First-principles data

Q: What does r²SCAN+DMFT at 600 K with no U on the anions and a fixed double counting, paramagnetic give for Cd1 Se4 Ti2 (#227) (double counting: fixed, bands: r2scan, kelvin: 600)?
A: The paramagnet's gap by DMFT is 0.0 eV, the paramagnet's largest lasting local moment along one axis by DMFT is 0.73 μB and the largest instantaneous local moment along one axis by DMFT is 1.56 μB.

Task: estimate the r2SCAN result for Be2 Co2 Sm1 (#139).
Answer: shear modulus 38 GPa and Young's modulus 103 GPa

Q: What does r²SCAN+rVV10 give for Nb2 S2 Se1 (#11)?
A: The density is 5.89 g/cm³, the energy above competing phases is 73 meV/atom, the cohesive energy is 5.66 eV/atom and the states at Fermi level is 0.43 per eV per atom.

Task: estimate the r²SCAN+U+rVV10 result for Co1 I7 Ti1 Y1 (#2).
Answer: energy of formation -1.01 eV per atom

Q: What does r²SCAN+rVV10 give for Hg1 Sr2 Tl1 (#225)?
A: The density is 7.61 g/cm³, the energy above competing phases is 0 meV/atom, the cohesive energy is 2.31 eV/atom and the states at Fermi level is 0.69 per eV per atom.

Q: What does r2SCAN give for C2 W3 (#194)?
A: The density is 16.32 g/cm³, the energy above competing phases is 179 meV/atom, the cohesive energy is 7.79 eV/atom and the states at Fermi level is 0.31 per eV per atom.

Q: What does r2SCAN give for Al1 La1 Mn3 N4 (#25)?
A: The net moment is 0.12 μB per atom.

Task: estimate the r²SCAN+rVV10 result for GeTeSe (P21/c).
Answer: calculated least direct gap 1.11 eV

Task: estimate the r2SCAN result for Bi2Cu4S5 (R-3m).
Answer: net moment 0.00 μB per atom

Q: What does r²SCAN+D4 give for Bi1 Cd1 Li1 (#62)?
A: The net moment is 0.00 μB per atom.

Task: estimate the r²SCAN+U result for Fe2 Mo1 O6 (#60).
Answer: density 4.50 g/cm³

Task: estimate the OFR2 result for Cu2 Mn1 (#139).
Answer: net moment 1.28 μB per atom

Q: What does r2SCAN give for Al3 Mn1 (#221)?
A: The magnetisation with spins free to turn is 0.41 T and the lead of the lowest order, collinear or not, over parallel spins is 90 meV per magnetic atom.

Q: What does r²SCAN+rVV10 give for In2 Pt1 Te5 (#164)?
A: The volume is 28.4 Å³ per atom.

Task: estimate the r²SCANh result for O4 Pd1 Ti1 (#31).
Answer: net moment 0.00 μB per atom

Task: estimate the derived from the RPA on the spins' coupling (on r²SCAN+U's orbitals) result for Hf2 Mo1 O6 (#2).
Answer: lead of the best antiparallel order over parallel spins by the RPA 0.0 meV per magnetic atom